Simulation summary

atomic bromine adsorbed on molybdenum (110); rev-vdW-DF2 (remark: this method missed its lab check on binding energies); ΔG of adsorption at 200 °C and a pressure of 10 Pa, harmonic adsorbate model: -3.04 eV; ΔG of adsorption at 300 °C and a pressure of 10 Pa, harmonic adsorbate model: -2.83 eV; ΔG of adsorption at 400 °C and a pressure of 10 Pa, harmonic adsorbate model: -2.62 eV
adsorbed MoBr₄ on β-phase Mo₂N(001) with a mixed Mo–N termination; optB88-vdW//rev-vdW-DF2 (remark: the same calculation in rev-vdW-DF2 missed its lab check on binding energies); ΔG of adsorption at 200 °C and a pressure of 10 Pa, harmonic adsorbate model: -4.68 eV; ΔG of adsorption at 300 °C and a pressure of 10 Pa, harmonic adsorbate model: -4.38 eV; ΔG of adsorption at 400 °C and a pressure of 10 Pa, harmonic adsorbate model: -4.08 eV
CH2CCH2 adsorbed on Ru(10-11); RPBE//rev-vdW-DF2 (remark: the same calculation in rev-vdW-DF2 missed its lab check on binding energies); ΔG of adsorption at 200 °C and a pressure of 10 Pa, harmonic adsorbate model: -0.42 eV; ΔG of adsorption at 300 °C and a pressure of 10 Pa, harmonic adsorbate model: -0.15 eV; ΔG of adsorption at 400 °C and a pressure of 10 Pa, harmonic adsorbate model: 0.13 eV
Ir(211) with adsorbed CHCOH; RPBE//rev-vdW-DF2 (remark: the same calculation in rev-vdW-DF2 missed its lab check on binding energies); ΔG of adsorption at 200 °C and a pressure of 10 Pa, harmonic adsorbate model: -1.63 eV; ΔG of adsorption at 300 °C and a pressure of 10 Pa, harmonic adsorbate model: -1.34 eV; ΔG of adsorption at 400 °C and a pressure of 10 Pa, harmonic adsorbate model: -1.05 eV
adsorbed SiCl₃CH₃ on the silicon-terminated (210) surface of TiSi (indexed with b < c < a); rev-vdW-DF2 (remark: this method missed its lab check on binding energies); ΔG of adsorption at 200 °C and a pressure of 10 Pa, harmonic adsorbate model: 0.60 eV; ΔG of adsorption at 300 °C and a pressure of 10 Pa, harmonic adsorbate model: 0.84 eV; ΔG of adsorption at 400 °C and a pressure of 10 Pa, harmonic adsorbate model: 1.08 eV
EtCpH adsorbed on Si-terminated CoSi2(111), EtCpH: 1-ethylcyclopentadiene; optB88-vdW//rev-vdW-DF2 (remark: the same calculation in rev-vdW-DF2 missed its lab check on binding energies); ΔG of adsorption at 200 °C and a pressure of 10 Pa, harmonic adsorbate model: 0.42 eV; ΔG of adsorption at 300 °C and a pressure of 10 Pa, harmonic adsorbate model: 0.73 eV; ΔG of adsorption at 400 °C and a pressure of 10 Pa, harmonic adsorbate model: 1.04 eV
WO₂I adsorbed on Si-terminated t-WSi₂(112); optB88-vdW//rev-vdW-DF2 (remark: the same calculation in rev-vdW-DF2 missed its lab check on binding energies); ΔG of adsorption at 200 °C and a pressure of 10 Pa, harmonic adsorbate model: -3.41 eV; ΔG of adsorption at 300 °C and a pressure of 10 Pa, harmonic adsorbate model: -3.10 eV; ΔG of adsorption at 400 °C and a pressure of 10 Pa, harmonic adsorbate model: -2.80 eV
SiH₃N(C(CH₃)(NCH₃))(CH₃)/Cu(111); r²SCAN+rVV10//rev-vdW-DF2 (remark: the same calculation in rev-vdW-DF2 missed its lab check on binding energies; some starts fell apart, so it may be short-lived); ΔG of adsorption at 200 °C and a pressure of 10 Pa, harmonic adsorbate model: -0.01 eV; ΔG of adsorption at 300 °C and a pressure of 10 Pa, harmonic adsorbate model: 0.31 eV; ΔG of adsorption at 400 °C and a pressure of 10 Pa, harmonic adsorbate model: 0.61 eV
MoH2Cp2 adsorbed on Si-terminated tetragonal MoSi2(112); rev-vdW-DF2 (remark: this method missed its lab check on binding energies; some starts fell apart, so it may be short-lived); ΔG of adsorption at 200 °C and a pressure of 10 Pa, harmonic adsorbate model: 0.01 eV; ΔG of adsorption at 300 °C and a pressure of 10 Pa, harmonic adsorbate model: 0.28 eV; ΔG of adsorption at 400 °C and a pressure of 10 Pa, harmonic adsorbate model: 0.55 eV
SiBr₃I on the Si-terminated (110) surface of Mo₃Si; optB88-vdW//rev-vdW-DF2 (remark: the same calculation in rev-vdW-DF2 missed its lab check on binding energies); ΔG of adsorption at 200 °C and a pressure of 10 Pa, harmonic adsorbate model: 0.37 eV; ΔG of adsorption at 300 °C and a pressure of 10 Pa, harmonic adsorbate model: 0.63 eV; ΔG of adsorption at 400 °C and a pressure of 10 Pa, harmonic adsorbate model: 0.89 eV
PF₃ on the Si-terminated IrSi(011) surface (axes b < a < c); RPBE//rev-vdW-DF2 (remark: the same calculation in rev-vdW-DF2 missed its lab check on binding energies); ΔG of adsorption at 200 °C and a pressure of 10 Pa, harmonic adsorbate model: 0.58 eV; ΔG of adsorption at 300 °C and a pressure of 10 Pa, harmonic adsorbate model: 0.83 eV; ΔG of adsorption at 400 °C and a pressure of 10 Pa, harmonic adsorbate model: 1.07 eV
SiH₃N(CH₃)₂ adsorbed on the (131) surface of C54-phase TiSi₂ with mixed Si/Ti termination (lattice parameters a < b < c); optB88-vdW//rev-vdW-DF2 (remark: the same calculation in rev-vdW-DF2 missed its lab check on binding energies; some starts fell apart, so it may be short-lived); ΔG of adsorption at 200 °C and a pressure of 10 Pa, harmonic adsorbate model: -0.39 eV; ΔG of adsorption at 300 °C and a pressure of 10 Pa, harmonic adsorbate model: -0.10 eV; ΔG of adsorption at 400 °C and a pressure of 10 Pa, harmonic adsorbate model: 0.18 eV
MoI4 adsorbed on Si-terminated Mo5Si3(110); r²SCAN+rVV10//rev-vdW-DF2 (remark: the same calculation in rev-vdW-DF2 missed its lab check on binding energies; some starts fell apart, so it may be short-lived); ΔG of adsorption at 200 °C and a pressure of 10 Pa, harmonic adsorbate model: -2.00 eV; ΔG of adsorption at 300 °C and a pressure of 10 Pa, harmonic adsorbate model: -1.70 eV; ΔG of adsorption at 400 °C and a pressure of 10 Pa, harmonic adsorbate model: -1.40 eV
SiCl₂ on the Si-terminated (101̄2) surface of TaSi₂; rev-vdW-DF2 (remark: this method missed its lab check on binding energies); ΔG of adsorption at 200 °C and a pressure of 10 Pa, harmonic adsorbate model: -0.71 eV; ΔG of adsorption at 300 °C and a pressure of 10 Pa, harmonic adsorbate model: -0.46 eV; ΔG of adsorption at 400 °C and a pressure of 10 Pa, harmonic adsorbate model: -0.21 eV
NbF₃ on the Si-terminated (101̄2) surface of NbSi₂; optB88-vdW//rev-vdW-DF2 (remark: the same calculation in rev-vdW-DF2 missed its lab check on binding energies; the surface itself rearranges; some starts fell apart, so it may be short-lived); ΔG of adsorption at 200 °C and a pressure of 10 Pa, harmonic adsorbate model: -1.92 eV; ΔG of adsorption at 300 °C and a pressure of 10 Pa, harmonic adsorbate model: -1.62 eV; ΔG of adsorption at 400 °C and a pressure of 10 Pa, harmonic adsorbate model: -1.33 eV
AlI3 adsorbed on Al-terminated θ-CuAl2(001); rev-vdW-DF2 (remark: this method missed its lab check on binding energies; some starts fell apart, so it may be short-lived); ΔG of adsorption at 200 °C and a pressure of 10 Pa, harmonic adsorbate model: -0.84 eV; ΔG of adsorption at 300 °C and a pressure of 10 Pa, harmonic adsorbate model: -0.57 eV; ΔG of adsorption at 400 °C and a pressure of 10 Pa, harmonic adsorbate model: -0.31 eV
AlH₂(acac)/Rh(111), acac: acetylacetonate; optB88-vdW//rev-vdW-DF2 (remark: the same calculation in rev-vdW-DF2 missed its lab check on binding energies; some starts fell apart, so it may be short-lived); ΔG of adsorption at 200 °C and a pressure of 10 Pa, harmonic adsorbate model: -0.99 eV; ΔG of adsorption at 300 °C and a pressure of 10 Pa, harmonic adsorbate model: -0.68 eV; ΔG of adsorption at 400 °C and a pressure of 10 Pa, harmonic adsorbate model: -0.38 eV
Ni(111) with adsorbed BH₃; r²SCAN+rVV10//rev-vdW-DF2 (remark: the same calculation in rev-vdW-DF2 missed its lab check on binding energies); ΔG of adsorption at 200 °C and a pressure of 10 Pa, harmonic adsorbate model: -1.38 eV; ΔG of adsorption at 300 °C and a pressure of 10 Pa, harmonic adsorbate model: -1.13 eV; ΔG of adsorption at 400 °C and a pressure of 10 Pa, harmonic adsorbate model: -0.88 eV
EtCpH adsorbed on Al-terminated RuAl(100), EtCpH: 1-ethylcyclopentadiene; optB88-vdW//rev-vdW-DF2 (remark: the same calculation in rev-vdW-DF2 missed its lab check on binding energies); ΔG of adsorption at 200 °C and a pressure of 10 Pa, harmonic adsorbate model: -0.17 eV; ΔG of adsorption at 300 °C and a pressure of 10 Pa, harmonic adsorbate model: 0.12 eV; ΔG of adsorption at 400 °C and a pressure of 10 Pa, harmonic adsorbate model: 0.41 eV
Al(CH3CH(CH2)CH3)2(N(CH3)2) adsorbed on Al/Sc-terminated Al3Sc(111); r²SCAN+rVV10//rev-vdW-DF2 (remark: the same calculation in rev-vdW-DF2 missed its lab check on binding energies); ΔG of adsorption at 200 °C and a pressure of 10 Pa, harmonic adsorbate model: -0.51 eV; ΔG of adsorption at 300 °C and a pressure of 10 Pa, harmonic adsorbate model: -0.19 eV; ΔG of adsorption at 400 °C and a pressure of 10 Pa, harmonic adsorbate model: 0.13 eV
SiH₃I on Ni-terminated δ-Ni₂Si(100), axes b < a < c; rev-vdW-DF2 (remark: this method missed its lab check on binding energies); ΔG of adsorption at 200 °C and a pressure of 10 Pa, harmonic adsorbate model: -1.07 eV; ΔG of adsorption at 300 °C and a pressure of 10 Pa, harmonic adsorbate model: -0.81 eV; ΔG of adsorption at 400 °C and a pressure of 10 Pa, harmonic adsorbate model: -0.56 eV
SiI3OC(CH3)(CHC(CH3)(O)) adsorbed on Si-terminated MnP-type RhSi(011) (axes b < a < c); rev-vdW-DF2 (remark: this method missed its lab check on binding energies; a lower, chelated state may have been missed); ΔG of adsorption at 200 °C and a pressure of 10 Pa, harmonic adsorbate model: -0.94 eV; ΔG of adsorption at 300 °C and a pressure of 10 Pa, harmonic adsorbate model: -0.61 eV; ΔG of adsorption at 400 °C and a pressure of 10 Pa, harmonic adsorbate model: -0.29 eV
adsorbed SiHCl₃ on the silicon-terminated (210) surface of HfSi (indexed with b < c < a); r²SCAN+rVV10//rev-vdW-DF2 (remark: the same calculation in rev-vdW-DF2 missed its lab check on binding energies; some starts fell apart, so it may be short-lived); ΔG of adsorption at 200 °C and a pressure of 10 Pa, harmonic adsorbate model: -0.48 eV; ΔG of adsorption at 300 °C and a pressure of 10 Pa, harmonic adsorbate model: -0.22 eV; ΔG of adsorption at 400 °C and a pressure of 10 Pa, harmonic adsorbate model: 0.03 eV
CH₂CHCCH on the Al/Co-terminated (110) surface of CoAl; r²SCAN+rVV10//rev-vdW-DF2 (remark: the same calculation in rev-vdW-DF2 missed its lab check on binding energies; the slab's lower magnetic state isn't used); ΔG of adsorption at 200 °C and a pressure of 10 Pa, harmonic adsorbate model: -2.23 eV; ΔG of adsorption at 300 °C and a pressure of 10 Pa, harmonic adsorbate model: -1.92 eV; ΔG of adsorption at 400 °C and a pressure of 10 Pa, harmonic adsorbate model: -1.62 eV